Calculated properties

When zinc-blende ZnS is calculated with DFT-PBEsol, the energy relative to wurtzite is -2.76 meV per atom.